ZrHfSe<sub>2</sub>Te<sub>2</sub> (Pm), +1% uniaxial strain along [010]
functional: PBE+D3(BJ)
density of states within about 0.2 eV of the Fermi level: 0.200 states/eV per atom
energy relative to the unstrained cell: 0.578 meV/atom
uniaxial stress, positive in tension: 0.796 GPa

Zn2AsBr (R3m, no. 160), uniaxial strain ε = +1.5% along [11-20]
functional: HSE06
remark: doubtful: the step to a band edge, which was taken from another method's bands, may not hold here
calculated band gap: 0.0 eV

ordered AlP<sub>0.25</sub>As<sub>0.75</sub> (P3m1)
functional: PBE
lowest optical phonon at the zone centre (negative if imaginary): 59.53 cm⁻¹

Sr<sub>2</sub>OCl<sub>2</sub> (Cmmm), at 6 GPa
functional: GLLB-SC
remark: doubtful
hole mass (harmonic mean over directions): 2.438 m_e

ZrSiCSn (P3m1), on the lattice of PbSiCSn
functional: optB86b-vdW
calculated band gap: 0.0 eV

Ga6Se5S (Cm)
functional: PET-OMat-S+D3(BJ) (machine-learned potential)
remark: without LO-TO splitting
highest zone-center phonon: 315 cm-1

Sn2AsBr (#38)
functional: rVV10
remark: doubtful
density of states within about 0.2 eV of the Fermi level: 0.131 states/eV per atom

Hg2NF (R3m)
functional: PBE
density of states within about 0.2 eV of the Fermi level: 0.291 states/eV per atom
mean Fermi velocity: 2.662 10⁵ m/s